Simulation summary

Al9Si2O16(BO3) (#8) by r2SCAN => highest polar longitudinal optical phonon frequency 1391 cm^-1